Simulation summary

crystal & space group & system & functional & remark & result & experiment \\
\hline
ordered Zr$_{0.25}$Ti$_{0.75}$Si$_{2}$ & #38 & Ge substituting for Si (next to 2 Si and 4 Ti), 6.25% Ge doping & DFT (PBEsol) & - & density of states within about 0.4 eV of the Fermi level 0.290 states/eV per atom & - \\
CN$_{2}$Ti$_{3}$ & #11 & (100) facet, 5.2 Å thick layer & MACE-MPA-0 (machine-learned potential) & - & surface energy 3.01 J/m² & - \\
CsKSe3 & Cmc21 & - & DFT-LDA & - & mean electron mass 0.57 electron masses & - \\
Mg$_{2}$PtSi & #194 & (10$\bar{1}$0) facet, 7.4 Å thick layer & PET-OMat-S (machine-learned potential) & - & surface energy 1.32 J/m² & - \\
L11 NiCu & R-3m & (11-20) surface, 6.3 Å film & EAM (force field) & - & surface energy 2.79 J/m² & - \\
InN$_{3}$ScY & #156 & neutral Y-on-Sc antisite defect, calculated in a cell of 24 atoms & HSE06 hybrid DFT & - & theoretical widest gap near the Fermi level 2.174 eV; theoretical gap between filled and empty levels 2.174 eV & - \\
chalcopyrite magnesium germanium arsenide & - & - & DFT (PBEsol) & - & highest zone-centre vibration of the computed cell 289.4 cm⁻¹ & - \\
Al$_{3}$CuHf$_{2}$ & #166 & Pb substituting for Al, 1 out of 12 & DFT-LDA & doubtful: it includes the strain energy of another functional's geometry & substitution energy 1.80 eV & - \\
W3Ni & Pm-3m & (111) surface, 6.7 Å film & DFT (PBEsol) & - & work function 5.08 eV & - \\
niobium (Nb) & - & (001) facet, 14.7 Å thick layer & CHGNet 0.3.0 (machine-learned potential) & - & surface energy 1.95 J/m² & Nb (Im-3m): mean surface energy 2.1 J/m² (high temperature, near melting point) \\
ZnMn2S4 & Fd-3m & - & PW91 & - & theoretical band gap 0.00 eV & - \\
BiSb$_{3}$Te$_{6}$ & #8 & Si substituting for Sb (site 3 of 3), 1 out of 9 & PBE+D3(BJ) & doubtful & net spin moment of the cell 0.477 μB; largest spin moment on one atom 0.035 μB & - \\